Relaxed structures from a DFT study of these cases:
- an O vacancy with added NH near the interface of orthorhombic Hf0.5Zr0.5O2(100) on amorphous Al2O3
- an O vacancy near the interface of orthorhombic Hf0.5Zr0.5O2(100) on amorphous Al2O3

They can include metastable forms and reference structures, such as a clean host or a free molecule. Learned potentials proposed many of the starting structures, and made any amorphous part.

A periodic cell (Al54HHf25NO180Zr25, charge +1, net moment 1 μB), relaxed in r2SCAN:
286
Lattice="11.3069 0 0 0.0483 11.343 0 0 0 24.4208" pbc="T T T"
O 6.2 1.588 0.09
O 7.106 3.961 0.055
O 3.617 8.183 0.105
O 7.506 8.705 0.112
O 4.486 10.769 0.088
O 1.394 3.407 0.169
O 4.689 4.478 0.215
O 8.617 6.124 0.154
O 10.073 10.087 0.374
O 8.96 2.172 0.472
O 11.125 6.452 0.512
O 1.807 10.985 0.523
Zr 6.42 11.089 0.934
Zr 4.138 6.384 1.044
Zr 1.908 1.644 1.138
Zr 8.863 4.258 1.143
Zr 11.094 8.325 1.222
Hf 1.072 5.067 1.412
Hf 9.867 0.62 1.539
Hf 5.539 3.038 1.452
Hf 7.54 7.217 1.496
Hf 3.246 9.731 1.454
O 3.785 1.814 1.804
O 8.166 10.945 1.963
O 10.649 4.029 2.064
O 1.543 8.592 2.059
O 5.924 6.164 2.222
O 9.436 7.922 2.412
O 0.406 1.135 2.494
O 2.792 5.636 2.523
O 5.083 10.21 2.468
O 7.306 3.409 2.561
O 6.064 1.211 2.698
O 3.861 7.996 2.728
O 1.628 3.391 2.783
O 8.366 5.672 2.79
O 10.573 10.27 2.851
O 0.369 6.398 3.099
O 7.089 8.538 3.106
O 2.639 10.936 3.121
O 9.386 1.76 3.21
O 4.872 3.932 3.216
Zr 4.346 0.642 3.714
Zr 8.799 9.66 3.699
Zr 11.141 2.891 3.777
Zr 2.109 7.428 3.781
Zr 6.585 5.128 3.857
Hf 7.551 1.844 4.066
Hf 3.066 4.084 4.105
Hf 9.875 6.373 4.067
Hf 5.319 8.657 4.08
Hf 0.799 10.897 4.091
O 3.166 2.019 4.628
O 0.936 8.859 4.642
O 7.708 11.115 4.623
O 9.994 4.339 4.659
O 5.433 6.615 4.693
O 0.141 1.276 5.134
O 2.406 5.823 5.128
O 9.208 8.097 5.089
O 4.681 10.391 5.126
O 6.932 3.532 5.189
O 5.792 1.306 5.366
O 1.301 3.551 5.407
O 8.085 5.835 5.383
O 3.545 8.13 5.382
O 10.357 10.372 5.43
O 8.836 2.021 5.829
O 4.337 4.29 5.843
O 11.121 6.565 5.813
O 6.613 8.849 5.809
O 2.078 11.077 5.843
Zr 1.945 1.786 6.403
Zr 8.741 4.085 6.406
Zr 4.221 6.367 6.399
Zr 11.004 8.631 6.394
Zr 6.502 10.904 6.38
Hf 9.977 0.615 6.718
Hf 5.489 2.875 6.734
Hf 0.963 5.145 6.714
Hf 7.758 7.424 6.705
Hf 3.256 9.698 6.74
O 3.782 1.709 7.302
O 10.577 3.989 7.306
O 6.075 6.258 7.253
O 1.536 8.579 7.296
O 8.314 10.812 7.303
O 2.73 5.657 7.715
O 0.45 1.107 7.75
O 7.252 3.411 7.77
O 9.516 7.948 7.761
O 5.049 10.199 7.813
O 6.146 1.154 8.028
O 8.445 5.669 8
O 3.906 7.954 8.01
O 10.643 10.2 8.038
O 1.609 3.387 8.055
O 9.393 1.771 8.486
O 4.893 3.978 8.496
O 0.377 6.285 8.456
O 7.157 8.507 8.471
O 2.684 10.798 8.518
Zr 4.391 0.582 9.043
Zr 11.099 2.873 9.046
Zr 6.607 5.17 9.01
Zr 2.126 7.379 9.005
Zr 8.831 9.719 9.072
Hf 9.885 6.395 9.333
Hf 0.816 10.817 9.297
Hf 7.587 1.88 9.398
Hf 3.091 4.005 9.359
Hf 5.372 8.59 9.408
O 5.364 6.548 9.847
O 3.184 1.963 9.937
O 0.924 8.796 9.915
O 10.058 4.379 10.009
O 7.713 11.194 9.952
O 2.45 5.725 10.248
O 0.165 1.192 10.324
O 7.013 3.61 10.366
O 9.298 8.116 10.413
O 4.729 10.336 10.537
O 8.054 5.92 10.564
O 5.736 1.367 10.715
O 1.296 3.475 10.727
O 3.505 8.068 10.683
O 10.337 10.422 10.653
O 6.799 8.911 11.031
O 8.88 2.059 11.156
O 4.357 4.231 11.244
O 11.113 6.608 11.186
O 2.06 10.899 11.223
Zr 1.888 1.554 11.531
Zr 4.085 6.273 11.643
Zr 11.062 8.721 11.631
Zr 8.614 4.184 11.666
Zr 6.533 10.889 11.697
Hf 0.782 5.039 11.901
Hf 7.88 7.425 11.932
Hf 10.017 0.678 12.09
Hf 3.386 9.55 12.127
Hf 5.334 2.74 12.239
O 5.915 6.881 12.355
O 8.452 10.764 12.612
O 10.433 4.114 12.685
O 2.318 5.952 12.727
O 3.428 1.945 12.771
O 1.458 8.58 12.823
O 0.399 1.603 12.943
O 7.102 3.405 12.996
O 8.283 5.753 13.128
O 9.659 8.043 13.131
O 6.12 0.915 13.22
O 5.215 9.766 13.223
O 10.89 10.31 13.289
O 3.788 7.697 13.442
O 9.437 1.948 13.891
O 1.367 3.863 13.883
Al 5.57 7.757 13.904
O 2.854 10.445 13.909
Al 10.976 2.951 13.961
N 7.465 8.438 14.017
Al 9.085 9.751 13.985
O 4.411 3.779 14.133
Al 2.093 7.149 14.08
Al 2.885 2.882 14.187
Al 1.174 9.906 14.235
Al 7.936 2.696 14.364
O 0.306 6.35 14.494
Al 6.471 0.308 14.837
Al 7.667 5.644 14.776
O 5.923 6.049 14.791
Al 10.17 7.325 14.76
H 7.673 8.21 14.992
Al 4.23 9.958 15.003
Al 4.464 5.138 15.215
O 7.973 10.644 15.211
O 2.759 5.795 15.344
O 1.616 8.415 15.315
O 8.149 4.089 15.439
Al 0.981 4.933 15.416
O 10.129 9.001 15.445
O 6.99 1.817 15.498
O 5.28 8.498 15.507
O 2.306 2.126 15.564
O 10.834 3.823 15.608
O 8.861 6.61 15.717
O 0.782 10.973 15.664
O 5.134 11.285 15.804
Al 1.633 0.92 16.534
O 3.266 9.944 16.524
Al 11.064 9.939 16.644
Al 9.412 3.915 16.706
Al 8.249 10.29 16.931
O 4.436 4.856 16.963
Al 2.258 8.637 16.969
Al 6.074 8.121 17.055
Al 7.334 1.964 17.192
O 1.178 5.222 17.231
O 9.085 2.27 17.328
O 7.828 8.615 17.267
O 6.637 6.433 17.439
Al 2.929 5.648 17.508
O 9.837 10.842 17.477
Al 4.357 11.013 17.494
O 7.296 0.257 17.718
Al 8.553 6.87 17.683
O 0.444 1.364 17.785
O 3.142 7.37 17.77
O 2.797 0.649 17.852
O 6.458 3.206 17.902
Al 5.928 4.832 17.927
O 0.785 9.175 17.854
O 5.334 9.422 17.95
O 9.028 5.071 17.982
O 10.338 7.176 18.232
Al 10.089 1.128 18.31
Al 0.212 5.863 18.585
O 5.075 0.32 18.998
Al 1.646 1.098 19.181
O 3.128 5.351 19.318
Al 0.06 8.339 19.316
Al 6.902 0.113 19.439
O 1.23 6.998 19.476
Al 5.011 9.226 19.64
O 1.691 2.857 19.747
O 5.856 4.932 19.687
O 7.995 6.81 19.702
O 10.217 2.152 19.806
O 10.866 4.763 19.792
Al 3.072 7.242 19.778
O 8.837 0.208 19.923
O 5.014 7.483 19.868
O 3.232 9.201 19.855
Al 9.056 5.141 19.968
O 0.531 11.192 19.987
O 9.833 8.906 20.136
O 4.462 2.831 20.334
O 8.12 3.716 20.314
Al 3.071 3.884 20.257
Al 6.32 6.452 20.343
O 6.446 10.031 20.349
Al 4.44 1.08 20.443
O 6.841 1.623 20.357
Al 0.107 3.231 20.427
O 2.764 0.548 20.508
Al 6.282 3.37 20.483
Al 8.618 2.002 20.633
Al 2.058 10.245 20.75
Al 10.259 10.592 20.66
O 0.828 8.94 20.975
Al 8.911 7.706 21.148
O 9.313 6.001 21.572
O 3.042 7.176 21.801
O 2.531 4.302 21.944
O 5.006 0.299 21.958
O 7.743 8.713 22.04
O 0.232 2.776 22.133
O 6.427 6.255 22.079
Al 6.33 10.309 22.102
O 6.243 3.508 22.29
O 8.75 2.06 22.398
O 0.467 6.353 22.438
Al 0.276 8.111 22.413
O 2.78 10.107 22.421
O 10.283 10.581 22.408
O 5.296 8.902 22.536
Al 2.129 5.907 22.642
Al 3.593 8.562 22.799
Al 1.808 2.989 22.924
O 9.87 7.996 22.903
Al 3.648 0.146 23.105
Al 6.584 7.785 23.108
Al 10.057 6.004 23.295
O 2.74 1.605 23.395
Al 7.31 2.482 23.408
Al 10.194 2.473 23.414
Al 6.052 4.974 23.401
Al 8.846 9.592 23.406
O 7.441 10.886 23.376
O 10.032 4.227 23.774
O 0.815 8.944 23.83
Al 0.248 10.685 23.817
O 11.146 1.104 24.234
O 5.915 6.687 24.329
O 2.411 5.84 24.373

A periodic cell (Al54HHf25NO180Zr25, charge +1, net moment 1 μB), relaxed in r2SCAN:
286
Lattice="11.3069 0 0 0.0483 11.343 0 0 0 24.4208" pbc="T T T"
O 6.197 1.592 0.086
O 7.107 3.966 0.052
O 8.619 6.127 0.149
O 3.625 8.179 0.127
O 7.52 8.697 0.117
O 4.492 10.757 0.089
O 1.394 3.413 0.157
O 4.688 4.479 0.216
O 10.086 10.082 0.376
O 8.963 2.178 0.472
O 11.13 6.453 0.495
O 1.822 10.994 0.516
Zr 6.419 11.102 0.955
Zr 1.907 1.656 1.142
Zr 8.862 4.261 1.146
Zr 4.146 6.382 1.065
Zr 11.099 8.318 1.238
Hf 1.07 5.069 1.421
Hf 9.868 0.621 1.546
Hf 5.537 3.041 1.456
Hf 7.548 7.22 1.509
Hf 3.25 9.736 1.473
O 3.785 1.815 1.797
O 8.169 10.946 1.96
O 10.649 4.029 2.058
O 1.547 8.601 2.065
O 5.929 6.169 2.225
O 9.437 7.923 2.414
O 0.408 1.135 2.493
O 2.789 5.638 2.529
O 5.085 10.215 2.474
O 7.306 3.411 2.562
O 6.063 1.214 2.697
O 3.862 7.997 2.735
O 1.627 3.393 2.777
O 8.367 5.671 2.789
O 10.57 10.273 2.852
O 0.362 6.41 3.083
O 7.089 8.54 3.108
O 2.638 10.939 3.124
O 9.383 1.76 3.209
O 4.868 3.937 3.213
Zr 4.346 0.642 3.727
Zr 8.801 9.662 3.712
Zr 11.139 2.89 3.783
Zr 2.109 7.429 3.792
Zr 6.585 5.127 3.867
Hf 7.55 1.845 4.076
Hf 3.064 4.082 4.114
Hf 9.874 6.37 4.076
Hf 5.321 8.653 4.093
Hf 0.796 10.896 4.097
O 3.159 2.018 4.622
O 0.927 8.858 4.641
O 7.701 11.116 4.621
O 9.99 4.336 4.656
O 5.431 6.611 4.697
O 0.132 1.275 5.132
O 2.398 5.82 5.128
O 9.202 8.094 5.091
O 4.675 10.39 5.127
O 6.925 3.531 5.194
O 5.788 1.305 5.367
O 1.295 3.548 5.403
O 8.083 5.832 5.383
O 3.541 8.125 5.379
O 10.345 10.37 5.425
O 8.828 2.019 5.829
O 4.331 4.284 5.842
O 11.116 6.562 5.807
O 6.609 8.848 5.812
O 2.07 11.075 5.839
Zr 1.936 1.784 6.41
Zr 8.732 4.083 6.419
Zr 4.213 6.361 6.41
Zr 10.991 8.629 6.4
Zr 6.494 10.904 6.391
Hf 9.967 0.611 6.724
Hf 5.483 2.872 6.749
Hf 0.948 5.138 6.723
Hf 7.747 7.417 6.718
Hf 3.246 9.693 6.742
O 3.776 1.703 7.295
O 10.566 3.973 7.303
O 6.069 6.246 7.255
O 1.524 8.573 7.288
O 8.304 10.811 7.304
O 0.44 1.101 7.745
O 2.716 5.649 7.713
O 7.25 3.404 7.784
O 9.507 7.946 7.767
O 5.038 10.193 7.81
O 6.138 1.147 8.035
O 1.596 3.379 8.05
O 8.437 5.665 8.001
O 3.889 7.946 7.996
O 10.636 10.195 8.025
O 0.353 6.278 8.45
O 9.381 1.755 8.492
O 4.882 3.969 8.495
O 7.146 8.502 8.469
O 2.673 10.79 8.507
Zr 4.378 0.574 9.048
Zr 6.606 5.158 9.028
Zr 2.1 7.377 9.004
Zr 11.089 2.859 9.056
Zr 8.831 9.713 9.075
Hf 0.808 10.807 9.296
Hf 7.583 1.859 9.425
Hf 3.078 3.996 9.361
Hf 9.864 6.394 9.358
Hf 5.356 8.581 9.4
O 5.347 6.539 9.832
O 3.163 1.95 9.924
O 0.894 8.793 9.905
O 10.057 4.368 10.015
O 7.692 11.17 9.97
O 2.411 5.717 10.238
O 0.156 1.177 10.319
O 6.973 3.583 10.39
O 9.265 8.116 10.426
O 4.709 10.331 10.535
O 8.04 5.885 10.566
O 3.487 8.064 10.65
O 10.291 10.43 10.632
O 5.718 1.341 10.716
O 1.284 3.459 10.719
O 6.731 8.89 11.03
O 8.867 2.039 11.175
O 4.323 4.218 11.224
O 11.096 6.607 11.181
O 2.058 10.883 11.201
Zr 1.865 1.534 11.527
Zr 4.069 6.269 11.626
Zr 11.034 8.745 11.644
Zr 8.601 4.183 11.68
Zr 6.507 10.87 11.711
Hf 0.765 5.038 11.871
Hf 7.835 7.446 11.969
Hf 10.004 0.635 12.137
Hf 3.382 9.531 12.113
Hf 5.335 2.749 12.207
O 5.886 6.784 12.364
O 3.422 1.935 12.737
O 10.429 4.128 12.689
O 2.303 5.908 12.729
O 8.434 10.72 12.67
O 1.466 8.542 12.8
O 0.375 1.628 12.94
O 7.084 3.421 13
O 9.658 8.062 13.14
O 6.123 0.936 13.221
O 8.301 5.757 13.154
O 5.202 9.799 13.246
O 11.019 10.339 13.168
O 3.784 7.684 13.36
O 9.411 1.976 13.93
O 1.356 3.839 13.927
Al 5.569 7.715 13.935
N 7.371 8.352 13.941
O 2.839 10.451 13.888
Al 10.954 2.968 13.966
Al 2.091 7.153 14.031
Al 8.809 9.6 14.05
O 4.406 3.743 14.11
Al 2.877 2.85 14.161
Al 1.166 9.909 14.19
Al 7.901 2.728 14.38
O 0.294 6.371 14.509
Al 6.427 0.339 14.84
Al 7.645 5.72 14.783
O 5.886 6.028 14.835
Al 10.142 7.333 14.751
Al 4.189 9.973 14.987
Al 4.445 5.083 15.196
O 2.762 5.779 15.334
O 1.634 8.415 15.284
O 7.895 10.659 15.264
Al 0.979 4.953 15.4
O 10.098 9.036 15.406
O 6.959 1.84 15.525
O 2.389 2.05 15.544
O 8.087 4.136 15.453
O 5.012 8.421 15.491
O 10.809 3.876 15.624
O 0.778 10.974 15.643
O 8.854 6.626 15.78
O 5.112 11.279 15.816
H 7.797 8.395 16.319
Al 1.706 0.866 16.52
O 3.206 10.012 16.542
Al 11.03 9.968 16.601
Al 9.371 3.992 16.681
Al 2.243 8.651 16.922
O 4.428 4.813 16.96
Al 8.238 10.414 16.962
Al 5.224 7.832 17.136
Al 7.324 2.013 17.211
O 1.208 5.253 17.231
O 8.036 8.656 17.235
O 9.08 2.332 17.302
Al 2.95 5.647 17.49
O 6.471 6.528 17.49
O 3.408 7.396 17.542
O 9.846 10.925 17.472
Al 4.368 11.014 17.498
O 7.279 0.319 17.784
O 0.512 1.385 17.755
Al 8.528 6.871 17.765
O 0.754 9.16 17.799
O 2.853 0.694 17.883
Al 5.915 4.845 17.943
O 5.336 9.398 17.913
O 6.438 3.214 17.971
O 8.923 5.082 18.009
Al 10.153 1.229 18.213
O 10.349 7.131 18.313
Al 0.274 5.875 18.604
O 5.059 0.19 19.084
Al 1.678 1.113 19.182
O 3.161 5.401 19.317
O 1.358 7.07 19.341
Al 0.081 8.359 19.306
Al 6.937 0.114 19.512
Al 5.024 9.332 19.626
O 1.699 2.879 19.738
O 5.859 4.967 19.705
O 7.99 6.86 19.687
O 10.219 2.132 19.775
O 10.885 4.759 19.768
O 3.23 9.207 19.838
Al 3.118 7.271 19.931
O 5.007 7.543 19.855
O 8.788 0.194 20.027
Al 9.065 5.144 19.965
O 0.55 11.179 19.975
O 9.852 8.932 20.124
Al 3.081 3.905 20.248
O 4.462 2.838 20.312
O 8.137 3.714 20.318
Al 6.319 6.502 20.335
O 6.815 1.642 20.372
Al 0.107 3.22 20.417
O 6.5 10.001 20.373
O 2.764 0.564 20.534
Al 4.449 1.086 20.472
Al 6.288 3.391 20.475
Al 8.614 1.994 20.641
Al 10.259 10.619 20.662
Al 2.059 10.251 20.755
O 0.861 8.898 20.962
Al 8.932 7.73 21.148
O 9.325 6.016 21.548
O 3.066 7.175 21.831
O 2.535 4.311 21.936
O 5.017 0.285 21.971
O 0.232 2.772 22.12
O 6.432 6.272 22.067
O 7.762 8.713 22.057
Al 6.352 10.298 22.124
O 6.241 3.522 22.284
O 8.752 2.067 22.401
O 0.482 6.36 22.412
Al 0.285 8.121 22.422
O 2.792 10.1 22.418
O 10.33 10.571 22.408
O 5.311 8.896 22.55
Al 2.131 5.901 22.669
Al 3.613 8.576 22.839
Al 1.81 2.987 22.917
O 9.882 7.994 22.896
Al 3.651 0.144 23.119
Al 6.604 7.78 23.121
Al 10.059 6.009 23.296
O 2.751 1.611 23.385
Al 7.308 2.49 23.409
Al 10.194 2.475 23.421
Al 6.052 4.983 23.403
Al 8.856 9.592 23.424
O 7.46 10.887 23.39
O 10.032 4.232 23.762
O 0.834 8.941 23.838
Al 0.265 10.686 23.831
O 11.149 1.107 24.236
O 5.916 6.68 24.326
O 2.414 5.844 24.386

A periodic cell (Al54HHf25NO180Zr25, charge +2), relaxed in r2SCAN:
286
Lattice="11.3069 0 0 0.0483 11.343 0 0 0 24.4208" pbc="T T T"
O 7.101 3.941 0.034
O 6.183 1.574 0.074
O 3.617 8.168 0.106
O 7.529 8.676 0.107
O 4.48 10.759 0.078
O 1.396 3.383 0.162
O 4.685 4.463 0.206
O 8.619 6.103 0.159
O 10.073 10.072 0.375
O 8.955 2.157 0.479
O 11.125 6.438 0.51
O 1.796 10.97 0.527
Zr 6.411 11.075 0.911
Zr 4.131 6.369 1.037
Zr 1.896 1.62 1.131
Zr 8.85 4.239 1.137
Zr 11.085 8.311 1.222
Hf 5.523 3.023 1.442
Hf 1.068 5.047 1.401
Hf 3.236 9.72 1.444
Hf 9.855 0.606 1.536
Hf 7.534 7.201 1.496
O 3.772 1.804 1.801
O 8.151 10.93 1.961
O 10.636 4.027 2.063
O 1.526 8.594 2.068
O 5.904 6.169 2.226
O 9.423 7.911 2.42
O 0.39 1.13 2.496
O 2.774 5.633 2.523
O 5.067 10.204 2.462
O 7.283 3.405 2.554
O 6.051 1.203 2.689
O 3.839 7.992 2.733
O 1.611 3.386 2.781
O 8.347 5.661 2.793
O 10.555 10.262 2.855
O 0.35 6.397 3.103
O 7.071 8.527 3.107
O 2.62 10.935 3.115
O 9.366 1.755 3.209
O 4.85 3.927 3.208
Zr 4.322 0.642 3.697
Zr 8.772 9.661 3.688
Zr 11.117 2.892 3.765
Zr 6.557 5.128 3.849
Zr 2.085 7.426 3.776
Hf 7.527 1.844 4.052
Hf 3.044 4.085 4.097
Hf 9.852 6.378 4.059
Hf 5.297 8.655 4.071
Hf 0.779 10.897 4.082
O 3.138 2.02 4.624
O 7.685 11.116 4.624
O 9.966 4.342 4.656
O 5.405 6.612 4.7
O 0.917 8.861 4.656
O 0.114 1.279 5.131
O 2.377 5.824 5.136
O 9.182 8.102 5.098
O 4.653 10.391 5.117
O 6.904 3.533 5.185
O 5.764 1.309 5.359
O 1.269 3.56 5.405
O 8.054 5.844 5.387
O 3.521 8.127 5.394
O 10.33 10.379 5.43
O 8.808 2.031 5.827
O 4.311 4.3 5.84
O 11.086 6.573 5.824
O 6.586 8.855 5.814
O 2.048 11.084 5.839
Zr 1.905 1.791 6.385
Zr 8.714 4.092 6.386
Zr 4.192 6.367 6.397
Zr 10.969 8.64 6.387
Zr 6.473 10.909 6.365
Hf 9.945 0.623 6.706
Hf 5.462 2.882 6.717
Hf 0.931 5.155 6.707
Hf 7.733 7.436 6.704
Hf 3.221 9.703 6.726
O 3.744 1.741 7.288
O 10.538 4.01 7.298
O 6.045 6.28 7.263
O 1.497 8.577 7.314
O 8.283 10.825 7.309
O 2.69 5.668 7.736
O 0.406 1.126 7.753
O 7.222 3.427 7.773
O 9.486 7.963 7.785
O 5.007 10.213 7.793
O 6.108 1.169 8.027
O 8.414 5.692 8.01
O 3.86 7.967 8.04
O 10.614 10.21 8.042
O 1.548 3.403 8.05
O 9.349 1.785 8.486
O 4.857 4.002 8.483
O 0.335 6.299 8.486
O 7.131 8.537 8.486
O 2.637 10.818 8.495
Zr 4.334 0.613 9.013
Zr 11.027 2.915 9.042
Zr 6.597 5.162 8.988
Zr 2.064 7.416 9.01
Zr 8.805 9.74 9.064
Hf 3.035 4.018 9.309
Hf 9.839 6.416 9.348
Hf 0.772 10.88 9.286
Hf 7.547 1.89 9.395
Hf 5.334 8.632 9.387
O 5.361 6.565 9.838
O 3.111 1.995 9.899
O 9.945 4.399 9.973
O 0.906 8.843 9.962
O 7.682 11.201 9.961
O 0.106 1.252 10.33
O 2.398 5.74 10.277
O 6.965 3.621 10.385
O 9.257 8.135 10.465
O 4.681 10.368 10.465
O 7.993 5.958 10.602
O 5.686 1.37 10.713
O 3.497 8.087 10.741
O 10.312 10.45 10.665
O 1.249 3.562 10.762
O 6.716 8.904 11.075
O 2.019 11.005 11.149
O 8.832 2.082 11.161
O 4.32 4.204 11.19
O 11.111 6.646 11.247
Zr 1.829 1.665 11.521
Zr 4.125 6.201 11.501
Zr 8.603 4.209 11.684
Zr 11.015 8.747 11.651
Zr 6.479 10.908 11.702
Hf 0.895 5.162 11.987
Hf 7.817 7.451 11.963
Hf 3.278 9.688 12.014
Hf 9.959 0.705 12.085
Hf 5.351 2.744 12.217
O 5.765 6.918 12.444
O 10.461 4.205 12.636
O 8.403 10.746 12.633
O 3.421 1.964 12.733
O 2.51 6.156 12.796
O 1.455 8.629 12.843
O 0.347 1.632 12.946
O 7.067 3.473 13.008
O 5.071 9.953 13.091
O 6.204 0.979 13.228
O 8.211 5.79 13.15
O 9.516 8.117 13.214
O 10.842 10.337 13.309
O 9.383 2.03 13.849
O 1.404 3.921 13.812
O 2.713 10.615 13.809
Al 10.937 3.015 13.903
Al 5.502 7.598 14.029
Al 2.897 2.903 14.146
O 4.425 3.782 14.11
Al 9.08 9.821 14.051
Al 2.121 7.262 14.191
O 3.804 8.093 14.155
Al 1.112 9.981 14.23
N 7.325 8.413 14.324
Al 7.866 2.715 14.369
O 0.347 6.366 14.447
Al 7.68 5.662 14.822
Al 10.232 7.38 14.796
Al 4.101 9.988 14.758
Al 6.5 0.32 14.85
O 5.886 6.035 14.887
H 7.936 7.88 14.947
Al 4.438 5.074 15.259
O 6.183 8.687 15.323
O 8.063 10.751 15.261
Al 1.014 4.935 15.418
O 2.755 5.771 15.387
O 1.422 8.481 15.378
O 6.942 1.845 15.538
O 8.138 4.102 15.452
O 10.11 9.054 15.504
O 2.319 2.249 15.575
O 10.849 3.854 15.552
O 8.939 6.602 15.735
O 0.791 11.035 15.68
O 5.098 11.226 15.678
O 3.38 9.766 16.384
Al 1.662 0.991 16.491
Al 9.442 3.937 16.673
Al 11.15 9.934 16.675
O 4.472 4.829 16.997
Al 2.27 8.603 16.975
Al 8.386 10.315 16.955
Al 6.386 8.124 17.09
Al 7.376 1.959 17.217
O 1.189 5.171 17.249
O 9.136 2.28 17.26
O 6.764 6.414 17.41
O 8.048 8.639 17.416
Al 4.389 10.915 17.372
Al 2.943 5.598 17.54
O 9.954 10.89 17.529
O 7.373 0.247 17.735
O 2.815 0.525 17.752
O 0.542 1.471 17.768
Al 8.684 6.844 17.768
O 3.13 7.32 17.761
O 5.385 9.31 17.821
O 6.519 3.207 17.94
Al 5.985 4.834 17.932
O 0.848 9.178 17.904
O 9.104 5.044 17.997
Al 10.198 1.207 18.214
O 10.432 7.14 18.254
Al 0.261 5.803 18.636
O 5.091 0.169 18.93
Al 1.719 1.049 19.149
O 3.155 5.305 19.334
Al 6.962 0.034 19.447
Al 0.127 8.305 19.351
O 1.274 6.947 19.52
Al 5.021 9.217 19.541
O 5.897 4.938 19.684
O 8.046 6.776 19.705
O 10.202 2.065 19.785
O 1.717 2.795 19.765
O 10.893 4.691 19.823
Al 3.112 7.208 19.788
O 5.047 7.472 19.834
O 3.251 9.166 19.795
Al 9.087 5.078 20.011
O 0.575 11.18 19.971
O 8.768 0.113 20.073
O 9.888 8.866 20.148
O 6.796 1.578 20.31
O 4.486 2.788 20.271
O 8.14 3.649 20.309
Al 3.087 3.834 20.266
O 6.451 9.949 20.313
O 2.846 0.497 20.443
Al 4.534 1.028 20.38
Al 0.115 3.136 20.422
Al 6.293 3.348 20.445
Al 6.351 6.455 20.35
Al 8.599 1.916 20.642
Al 2.104 10.219 20.727
Al 10.287 10.572 20.657
O 0.88 8.919 20.985
Al 8.951 7.682 21.163
O 9.33 5.965 21.588
O 3.085 7.145 21.799
O 5.051 0.258 21.926
O 2.541 4.266 21.945
O 7.765 8.694 22.033
O 0.225 2.722 22.132
O 6.456 6.239 22.079
Al 6.365 10.25 22.072
O 6.23 3.492 22.259
O 8.734 2.034 22.403
O 0.486 6.343 22.438
Al 0.298 8.102 22.422
O 2.819 10.084 22.397
O 10.328 10.554 22.408
Al 2.146 5.882 22.631
O 5.324 8.872 22.555
Al 3.622 8.54 22.797
Al 1.805 2.955 22.918
O 9.887 7.975 22.902
Al 3.685 0.133 23.067
Al 6.61 7.759 23.116
Al 10.076 5.982 23.304
O 2.744 1.57 23.374
Al 10.182 2.448 23.418
Al 7.284 2.468 23.384
Al 6.049 4.957 23.387
Al 8.861 9.577 23.404
O 7.447 10.857 23.371
O 10.041 4.204 23.778
O 0.828 8.928 23.845
Al 0.255 10.67 23.821
O 11.139 1.088 24.244
O 5.916 6.664 24.327
O 2.411 5.819 24.367
